First-principles data

Formula & Symmetry & Case & Theory & Remark & Result \\
\hline
SrCrF$_6$ & R-3m & - & PBEsol+DMFT & - & max. long-lived d moment (PM state) 1.963 Bohr magnetons; largest instantaneous d-shell moment m$_{inst}$ 2.205 Bohr magnetons \\
Sr$_3$BiS$_4$ & I4/mmm & - & r²SCAN & - & volume per atom 27.3 A^3/atom \\
CaTi$_2$O$_4$ & Cmcm & - & PBEsol+DMFT & - & max. long-lived d moment (PM state) 0.214 Bohr magnetons; largest instantaneous d-shell moment m$_{inst}$ 1.336 Bohr magnetons; quasiparticle mass enhancement factor m*/m$_b$ 1.433 \\
MgLa$_2$MnO$_6$ & R-3 & point defect Ca$_\text{Mg}$, 1/4 substitution & HSE & - & calculated widest band gap in the vicinity of the Fermi level 3.712 eV; calculated HOMO-LUMO gap 3.712 eV; total spin magnetic moment of the cell 12 Bohr magnetons; maximum local spin moment 2.717 Bohr magnetons \\
Sc$_4$InGa$_3$N$_8$ & P3m1 & point defect Va$_\text{Ga}$[0] (site 2 of 3), 48 atoms/cell & r²SCAN & - & total spin magnetic moment of the cell 3 Bohr magnetons; maximum local spin moment 0.626 Bohr magnetons \\
RbSn$_2$Cl$_5$ & I4/mcm & point defect Ga$_\text{Sn}$, 12.5% Ga doping & r²SCAN & - & total spin magnetic moment of the cell 1.001 Bohr magnetons; maximum local spin moment 0.401 Bohr magnetons \\
K3BP2 & C2/c & - & GGA-PBEsol & - & calculated E$_g$ 1.72 eV \\
magnesium orthosilicate & Cmc2$_1$ & point defect Ca$_\text{Mg}$ (4-fold site), 1/12 substitution & r2SCAN+D3(BJ) & doubtful: it includes the strain energy of another functional's geometry & substitution energy E$_{sub}$ -0.31 eV \\